DFT results

tetragonal CoSO₄ (#82) / r2SCAN+U / electron density of states mass: 23 m_e / effective density of conduction states at 300 K: 2.9e+21 per cm³ / distance to the next conduction band of its spin: 0.00 eV / hole mass: 3.8 m_e / hole density of states mass: 3.3 m_e / effective density of valence states at 300 K: 1.5e+20 per cm³
hexagonal AgYO₂ (#194) / r²SCAN / electron density of states mass: 0.70 m_e / effective density of conduction states at 300 K: 1.5e+19 per cm³ / distance to the next conduction band: 1.03 eV / hole mass: 2.8 m_e / hole density of states mass: 16 m_e / effective density of valence states at 300 K: 1.6e+21 per cm³
monoclinic K₄Mo₅O₁₅(SeO₃)₂·2H₂O (#5) / r²SCAN / electron density of states mass: 11 m_e / effective density of conduction states at 300 K: 9.2e+20 per cm³ / distance to the next conduction band: 0.00 eV / hole mass: 42 m_e / hole density of states mass: 13 m_e / effective density of valence states at 300 K: 1.2e+21 per cm³
rhombohedral TeSe₂ (#166) / r2SCAN+rVV10 / electron density of states mass: 0.17 m_e / effective density of conduction states at 300 K: 1.8e+18 per cm³ / distance to the next conduction band: 0.94 eV / hole mass: 0.58 m_e / hole density of states mass: 2.2 m_e / effective density of valence states at 300 K: 8.2e+19 per cm³
Tl3BiF6 (C2/m) / r²SCAN / electron density of states mass: 1.3 m_e / effective density of conduction states at 300 K: 3.6e+19 per cm³ / distance to the next conduction band: 0.46 eV / hole mass: 0.77 m_e / hole density of states mass: 0.76 m_e / effective density of valence states at 300 K: 1.7e+19 per cm³
monoclinic YbCd₄O₁₀B₃ (#8) / r²SCAN / electron density of states mass: 14 m_e / effective density of conduction states at 300 K: 1.3e+21 per cm³ / distance to the next conduction band of its spin: 1.73 eV / distance to the conduction bottom of the other spin: 1.81 eV / hole mass: 5.6 m_e / hole density of states mass: 7.9 m_e
orthorhombic Na₂YCO₃F₃ (#61) / r²SCAN / electron density of states mass: 0.74 m_e / effective density of conduction states at 300 K: 1.6e+19 per cm³ / distance to the next conduction band: 0.29 eV / hole mass: 37 m_e / hole density of states mass: 16 m_e / effective density of valence states at 300 K: 1.5e+21 per cm³
monoclinic C₄H₁₂CuN₁₀O₂ (#14) / r2SCAN+rVV10 / electron density of states mass: 13 m_e / effective density of conduction states at 300 K: 1.1e+21 per cm³ / distance to the next conduction band of its spin: 0.00 eV / distance to the conduction bottom of the other spin: 2.01 eV / hole mass: 8.8 m_e / hole mass within layers: 5.9 m_e